Calculations on a Zn atom (bonded to 4 O; 2.67 Å from the defect) at interstitial H (charge +1; as a hydroxyl; nearest metals Zn at 2.5 Å, Zn at 2.6 Å, Zn at 2.6 Å, Zn at 2.7 Å and Zn at 2.7 Å) in a-Ga-Zn-O (cation ratio Ga:Zn = 1:5) with r²SCAN (remark: not checked against measurements; a learned potential made the glass; includes a lasting rearrangement of the glass; without the cell's charged background, about 0.2 eV higher per unit of positive charge; with the core hole its sign may differ) yield a Zn 1s binding energy shift in the initial-state approximation, relative to the Zn mean in the pristine film of 0.33 eV and a Zn 1s binding energy shift in the initial-state approximation, relative to the same atom without the defect of -0.03 eV.
With r²SCAN, we obtain for a Zn atom (bonded to 3 O and 1 H; to 4 O without the defect; 1.70 Å from the defect) at an O vacancy holding one H (charge -1; as H on metal; the missing O was bonded to 4 Zn; nearest metals Zn at 1.7 Å, Zn at 2.0 Å, Zn at 2.3 Å, Zn at 2.7 Å and Zn at 3.3 Å) in a-Ga-Zn-O (cation ratio Ga:Zn = 1:2) (remark: not checked against measurements; a learned potential made the glass; it may ionize in a larger cell; metals trap two of the electrons, and in HSE06 such forms are almost never as stable as charge +1; includes a lasting rearrangement of the glass; without the cell's charged background, about 0.2 eV higher per unit of positive charge; with the core hole its sign may differ) a Zn 1s binding energy shift in the initial-state approximation, relative to the Zn mean in the pristine film of 0.41 eV and a Zn 1s binding energy shift in the initial-state approximation, relative to the same atom without the defect of 0.64 eV.
Calculations on a Zn atom (with a share of the trapped electrons; neighbours O at 1.96, 2.02 and 2.06 Å; nearest metal Zn at 2.46 Å; 1.78 Å from the defect) at an O vacancy holding one H (charge -1; as H on metal; the missing O was bonded to 5 Zn; nearest metals Zn at 1.8 Å, Zn at 1.9 Å, Zn at 2.1 Å, Zn at 2.2 Å and Zn at 2.3 Å) in amorphous In-Zn oxide (In:Zn = 1:2) with r²SCAN (remark: not checked against measurements; a learned potential made the glass; it may ionize in a larger cell; metals trap two of the electrons, and in HSE06 such forms are almost never as stable as charge +1; without the cell's charged background, about 0.2 eV higher per unit of positive charge; with the core hole its sign may differ) yield a Zn 1s binding energy shift in the initial-state approximation, relative to the Zn mean in the pristine film of 0.70 eV and a Zn 1s binding energy shift in the initial-state approximation, relative to the same atom without the defect of 0.41 eV.